First-principles data

formula; space group; system; theory; M_tot (q = +2) [μ_B]; M_tot (q = +1) [μ_B]; M_tot (q = 0) [μ_B]; M_tot (q = -1) [μ_B]; M_tot (q = -2) [μ_B]; M_tot (q = -3) [μ_B]
HfSiO4; I41/amd, No. 141; Al(Si)-Ti(Hf) pair; HSE06 hybrid DFT; 3; 2; 1; 0; 1; 2